DFT results

## isolated Rh adatom on Cu(111)
r²SCAN+rVV10 results
remark: functionals disagree on its spin
shortest adatom–Cu bond length at the saddle point of the hop with the lowest activation energy: 2.37 Å
height h at the TS of the most favorable hop, above the top atom of the clean surface: 1.84 Å
Bader partial charge at the lowest-barrier hop's transition state: -0.13 e
adatom spin moment magnitude (Hirshfeld) at the lowest-barrier hopping saddle point: 1.13 μ_B